{"formula": "a single Ru adatom on bare Si(100), with buckled dimers (p(2×2))", "case": "including any reaction with the surface", "xc": "rev-vdW-DF2", "remark": "the same calculation in r2SCAN+rVV10 missed its lab check; an atom lies within the surface; it reacts with the surface, and a lower structure may well be missing", "adatom binding energy Eb, free-atom reference (positive = bound) [eV]": 7.70}